| compound | system | theory | remark | a_iso(¹¹⁹Sn) [MHz] | axial component b of the tin-119 hyperfine tensor (A∥ = A_iso + 2b) [MHz] |
|---|---|---|---|---|---|
| rutile tin dioxide | Ni dopant on a Sn site (NiSn), charge -1, spin 3/2, about D2h symmetry, nucleus: Sn with 6 O at 2.05 to 2.09 Å, 3.67 Å from the atom with the most spin, mean of 4 alike | r²SCAN on HSE06 geometries | the ground state is unsure; the isotropic part lacks core polarization | -3.87 | -1.31 |